Calculated properties

formula  space group  system  theory  ionization potential [eV]
CaPbF4  P21/m  (010) surface, 7.5 Å film  PBEsol+D3  6.53